Simulation summary

| crystal | symmetry | system | functional | calculated electronic band gap [eV] | expt. |
|---|---|---|---|---|---|
| hexagonal LiCdSb | P6_3mc | - | HSE06 | 0.67 | - |
| tetragonal Li2O | P4_2/mnm | relaxed from the Pnnm structure | DD-r2SCANH | 6.89 | Li2O (Fm-3m): band gap = 8.0 eV (single crystal) |